According to PBE+U, Fe₂RuBiO₆ [R3] has a net spin moment of 0.10 Bohr magnetons per atom.